HSE06-D3(BJ) on r2SCAN+rVV10 geometries run on one Cl2 molecule on free-standing graphene with a six-atom hole (one ring) whose 6 rim atoms are replaced by O, dissociated (remark: some fragments have no bond to the sheet; one such state, which may not be the lowest) finished: size of the largest atomic moment that opposes the main one (in its PAW sphere) = 0.20 μB, size of the largest atomic moment (in its PAW sphere) = 0.20 μB